Calculated properties

AgCd2GaTe4 in I-42m, neutral Ag vacancy, Ag-rich | r2SCAN+rVV10 | ΔE<sub>f</sub> 0.67 eV
Ba4Ru3O10 in Cmce, neutral Ba vacancy, site 8f at 0 0.04 0.36, Ba-rich | r²SCAN | ΔE<sub>f</sub> 5.70 eV
Lu<sub>6</sub>IrO<sub>12</sub> in R-3, neutral vacancy on the oxygen sublattice, at (0.03, 0.22, 0.4), Wyckoff 18f, μ_O at the O-rich limit | r²SCAN | ΔE<sub>f</sub> 2.46 eV
YScO<sub>3</sub> in P6<sub>3</sub>cm, neutral vacancy on the scandium sublattice, Sc-rich chemical potentials | r²SCAN | ΔE<sub>f</sub> 13.05 eV